First-principles data

At the r2SCAN with HSE06 band edges level, C49-TiSi2 on Si(001), with segregated Pd (remark: this method failed its lab check) shows a φBn of 0.92 eV and a φBp of 0.20 eV.
At the r2SCAN+rVV10 with HSE06 band edges level, a monoclinic MoO2(10-1) contact to tetragonal CoF2(101) (remark: this method failed a lab check: a barrier's change between two metals on one substrate) shows a φBn of 2.77 eV and a φBp of 2.20 eV.
At the r2SCAN+rVV10 with HSE06 band edges level, a tetragonal YSi2(103) contact to orthorhombic BiGaO3(001) (remark: this method failed a lab check: a barrier's change between two metals on one substrate) shows a φBn of 0.76 eV and a φBp of 2.18 eV.
According to r2SCAN+rVV10 with HSE06 band edges, an orthorhombic Pd3S(001) contact to tetragonal CaGeN2(100) (remark: this method failed a lab check: a barrier's change between two metals on one substrate) has a φBn of 2.93 eV and a φBp of 1.08 eV.
According to r2SCAN+rVV10 with HSE06 band edges, Ir(111)/CaMoO4(001) (scheelite type) has a φBn of 0.98 eV.
At the r2SCAN with HSE06 band edges level, a NbPt2/3C-SiC(110) Schottky junction (remark: this method failed its lab check) shows a φBn of 0.66 eV and a φBp of 1.56 eV.
At the r2SCAN+rVV10 with HSE06 band edges level, a cubic TmAu(110) contact to orthorhombic ScAlO3(100) (remark: this method failed a lab check: a barrier's change between two metals on one substrate; 4f levels left out) shows a φBn of 1.65 eV and a φBp of 4.89 eV.
According to r2SCAN with HSE06 band edges, HfCo on Si(111) (remark: this method failed its lab check) has a φBn of 0.37 eV and a φBp of 0.75 eV.
At the r2SCAN with HSE06 band edges level, a Sc/diamond(001) Schottky junction (remark: this method failed its lab check) shows a φBn of 3.56 eV and a φBp of 1.74 eV.
According to r2SCAN+rVV10 with HSE06 band edges, a cubic Na(110) contact to monoclinic Ba3As14(010) (remark: this method failed a lab check: a barrier's change between two metals on one substrate) has a φBn of 0.36 eV and a φBp of 1.40 eV.
At the r2SCAN with HSE06 band edges level, a Rh2Si/Si(111) Schottky junction, with interfacial P (remark: this method failed its lab check) shows a φBn of 0.49 eV and a φBp of 0.63 eV.
According to r2SCAN+rVV10 with HSE06 band edges, 1L antimonene/Tl(10-10) (remark: this method failed a lab check: a barrier's change between two contacts, against spectra) has a φBn of 0.572 eV and a φBp of 0.897 eV.
According to r2SCAN+rVV10 with HSE06 band edges, I-4 Ti3Ge(110) on P63mc CdSe(11-20) (remark: this method failed a lab check: a barrier's change between two metals on one substrate) has a φBn of -0.23 eV and a φBp of 1.69 eV.
At the r2SCAN+rVV10 with HSE06 band edges level, Zr(0001) on ZnF2(110) (rutile structure) (remark: the interface didn't stay intact) shows a φBn of 0.63 eV.
At the r2SCAN+rVV10 with HSE06 band edges level, R32 Ni3Se2(10-11) on Pnnm CaBr2(100) (remark: this method failed a lab check: a barrier's change between two metals on one substrate) shows a φBn of 2.95 eV and a φBp of 2.93 eV.
At the r2SCAN+rVV10 with HSE06 band edges level, 1L MoTe2/Pt3Sn(111) (remark: this method failed a lab check: a barrier's change between two contacts, against spectra) shows a φBn of 0.661 eV and a φBp of 0.715 eV.
At the r2SCAN+rVV10 with HSE06 band edges level, a hexagonal Ru(0001) contact to hexagonal CaIn2P2(0001) (remark: this method failed a lab check: a barrier's change between two metals on one substrate) shows a φBn of 1.28 eV and a φBp of -0.13 eV.
According to r2SCAN+rVV10 with HSE06 band edges, a tetragonal Ta2Se(001) contact to tetragonal Rb2CaH4(001) (remark: this method failed a lab check: a barrier's change between two metals on one substrate) has a φBn of 2.86 eV and a φBp of 1.56 eV.
At the r2SCAN with HSE06 band edges level, TiAl on AlP(110) (remark: this method failed a lab check: a barrier's change between two contacts on one III–V crystal; this method failed a lab check: a barrier's change between two nitrides or other such compounds on Si or Ge) shows a φBn of 0.45 eV and a φBp of 1.81 eV.
According to r2SCAN+rVV10 with HSE06 band edges, Pnma PtSi(100) on Cmcm SnSe(010) (remark: this method failed a lab check: a barrier's change between two metals on one substrate) has a φBn of 0.35 eV and a φBp of 0.14 eV.
At the r2SCAN+rVV10 with HSE06 band edges level, a cubic LuMg(110) contact to hexagonal Li3P(0001) (remark: this method failed a lab check: a barrier's change between two metals on one substrate) shows a φBn of -0.27 eV and a φBp of 1.56 eV.
According to r2SCAN with HSE06 band edges, a WN/GaN(0001) Schottky junction (remark: this method failed its lab check) has a φBn of 0.18 eV and a φBp of 2.98 eV.
At the r2SCAN with HSE06 band edges level, TiAl on CdS(0001) (remark: this method failed a lab check: a barrier's change between two contacts on one III–V crystal; this method failed a lab check: a barrier's change between two nitrides or other such compounds on Si or Ge) shows a φBn of -0.34 eV and a φBp of 2.50 eV.
At the r2SCAN with HSE06 band edges level, an Er3Si5/3C-SiC(001) Schottky junction (remark: this method failed its lab check; 4f levels left out) shows a φBn of 0.09 eV and a φBp of 2.13 eV.